{"formula": "K₂AuH", "sg": "R3̄m, No. 166", "xc": "r2SCAN", "atomic volume [Å³ per atom]": 29.4}